r²SCAN on HSE06 geometries run on GaN, Ti-on-Ga substitution (Ti(Ga)), charge 0, spin 1/2, about Cs symmetry, nucleus: Ga with 4 N at 1.93 to 1.95 Å, 3.23 Å from the atom with the most spin, mean of 2 alike (remark: the isotropic part lacks core polarization; in a test radical the isotropic part was over 25% off the all-electron value) finished: isotropic hf interaction constant a of ⁶⁹Ga = 90.0 MHz, axial hyperfine coupling constant b of ⁶⁹Ga (with A∥ = a + 2b) = 2.50 MHz